Simulation summary

Calculations on BeH2 [P3121] with PBEsol yield a formation energy from the elements of -0.05 eV/atom. Experimentally, BeH2 (phase not stated) has a formation enthalpy of -19 kJ/mol (298 K). Calculations on Ge4STe3 [Pm] with PBEsol yield a formation energy from the elements of -0.12 eV/atom. Calculations on TlAlSb2 [P-4m2, #115] with PBE yield a formation energy from the elements of 0.00 eV/atom. Calculations on Co3Cu [Cmmm, #65] with PBEsol yield a formation energy from the elements of 0.12 eV/atom. With PBEsol, we obtain for Ba2ScTaO6 [P4/mmm, #123] a formation energy from the elements of -3.24 eV/atom. Calculations on WReS2Te2 [P-6m2, #187] with PBE+D3(BJ) yield a formation energy from the elements of -0.34 eV/atom. With MACE-MPA-0+D3(BJ) (machine-learned potential), we obtain for Cs2HgS2O6 [R-3m] a formation energy from the elements of -1.59 eV/atom. With PBE, we obtain for IrCoSi2 [P21, #4] (remark: doubtful: it includes the strain energy of another functional's geometry) a formation energy from the elements of -0.54 eV/atom. Calculations on ZrHfSiGe [Pmm2, #25] with PW91 (remark: doubtful: it includes the strain energy of another functional's geometry) yield a formation energy from the elements of -0.50 eV/atom. With PBE, we obtain for Mg2GeHgO4 [R3m] a formation energy from the elements of -1.60 eV/atom. With PBE, we obtain for Ga3P2Sb [P3m1, #156] a formation energy from the elements of -0.26 eV/atom. Calculations on BaAl2ZrO6 [R32, #155] with SevenNet-l3i5 (machine-learned potential) yield a formation energy from the elements of -2.83 eV/atom.